Calculated properties

[PBEsol] polar orthorhombic (Pca21) Hf0.5Zr0.5O2 with Lu on 6.25% of the cation sites and compensating vacancies on 1.56% of the O sites, (001)-oriented film at +2% biaxial strain, single Hf15Zr15Lu2O63 special quasirandom structure, lowest unconstrained polarization-switching path found for 32 formula units (remark: not checked against measurements; the path passes a structure below both polar states): switching barrier = 10.6 meV per formula unit